compound	space group	case	functional	result
Sc3CSb	Pm-3m	(110) facet	r²SCAN+rVV10	vacuum work function 2.87 eV
Rh7CuGe8	Pm	-	DFT-r2SCAN	shear modulus of elasticity 72 GPa; elastic modulus (E) 188 GPa